We ran LAK on r2SCAN geometries on an O atom (bonded to 2 Ga and 1 Zn; 2.22 Å from the defect) at interstitial H (charge -1; as a hydroxyl; nearest metals In at 2.7 Å, In at 2.8 Å, In at 2.8 Å, Ga at 2.8 Å and Ga at 2.9 Å) in reduced-density amorphous InGaZnO4 (ρ = 4.75 g cm⁻³) (remark: such values missed their lab check; a learned potential made the glass; it may ionize in a larger cell; metals trap two of the electrons, and in HSE06 such forms are almost never as stable as charge +1; includes a lasting rearrangement of the glass) and found that its oxygen-17 quadrupolar coupling C_Q is 4.73 MHz.